DFT results

crystal	space group	case	method	remark	result
HfZrO4	Pc	La on Hf's site next to Ta on Hf's site, an ordered alloy	hybrid DFT (HSE06)	-	M_tot (q = +1) 1 μB; M_tot (q = 0) 0 μB; M_tot (q = -1) 1 μB
ZrCo6Ge6	P6/mmm	neutral Ge vacancy, site 2e at 0 0 0.34, Ge-rich	DFT (r2SCAN)	-	E_f (unrelaxed) 2.48 eV; net moment change 0.3 μB
BaMgAsF	P4/nmm	-	r²SCAN with HSE06 band edges	-	n-type doping limit below the CBM -0.25 eV
Cu2MgSnTe4	I-42m	Sn vacancy (V(Sn)), in the growth that favours it most	r²SCAN+rVV10 with HSE06 band edges	-	E_form at the VBM (q = +2) 2.07 eV; E_form at the VBM (q = +1) 2.38 eV; E_form at the VBM (q = -2) 3.81 eV; E_form at the VBM (q = -3) 4.59 eV; E_form at the VBM (q = -4) 6.18 eV
Li3Zn2SbO6	C2/m	Sb on the Zn site (Sb(Zn))	r²SCAN with HSE06 band edges	further charges may be stable	ZPL position for hole capture by a center of charge +1 2.61 eV; Franck–Condon shift for hole capture at charge +1 1.27 eV; mean phonon energy ħω for hole capture at q = +1 64 meV; Huang–Rhys factor S (lower bound, hole capture, q = +1) 19.9; classical activation energy for non-radiative capture of a hole by the defect with charge +1 0.35 eV; free-to-bound emission peak (radiative hole capture, initial q = +1) 1.34 eV
SrZr(PO4)2	P-1	(011) surface, ending in O (out of 3 O) over 2 O (out of 3 O) and O, from the bulk band edges	hybrid DFT (HSE06)	-	electron affinity (EA) 3.00 eV
Ca2MnTaO6	P21/m	(010) surface, ending in Ca2O2 over 2 O, from the bulk band edges	r²SCAN+U	-	ionization potential (IP) 3.41 eV
4H-carborundum	-	Sc–Al complex (Sc(Si)–Al(Si))	DFT (r2SCAN)	-	complex binding energy for Al(Si)^- + Sc(Si)^0 -> (Al(Si)–Sc(Si))^- (isolated defects minus complex) 0.15 eV; complex binding energy for Al(Si)^- + Sc(Si)^- -> (Al(Si)–Sc(Si))^2- (isolated defects minus complex) -0.45 eV